Computed values

RuCuAl4 (I422, No. 97) / GGA-PBEsol / lowest zone-centre optic mode frequency (negative when imaginary) 149.3 cm-1